DFT results

With PBEsol on HSE06 geometries, we obtain for the B-Mn pair (B_Ga–Mn_Ga) in wurtzite GaN (space group P6_3mc) (charge 0, spin 2, about C1 symmetry, nucleus: Mn with 4 N at 1.98 to 2.00 Å, part of the defect and with the most spin) (remark: transition-metal guests' couplings missed their lab check; the orbital term is left out, and may be large) an isotropic hyperfine constant a of ⁵⁵Mn of -81.6 MHz and an A_aniso(⁵⁵Mn) (A∥ = A_iso + 2A_aniso) of 15.9 MHz.